First-principles data

We ran r2SCAN+D3(BJ) on H_i^× in YSb4Te7 in P-3m1 (36 atoms/cell) and found that its near-Fermi-level density of states (DOS, window half-width ≈ 0.4 eV) is 0.334 states/eV per atom.
We ran r2SCAN+SOC on Au_Mg (next to 2 Ga, 8 Mg and 2 Zn) in Mg6ZnGa in Fmmm (1 in every 24 substituted) and found that its near-Fermi-level density of states (DOS, window half-width ≈ 0.4 eV) is 0.364 states/eV per atom.